First-principles data

crystal	space group	case	functional	remark	mean electron mass [m_e]
C18H8B2N4O4	P-1	at 1 GPa	rVV10	doubtful: two programs disagree under rVV10	2.37
C20H14S2	P21/c, no. 14	at 3 GPa	SCC-DFTB+LJ (tight binding)	doubtful	5.45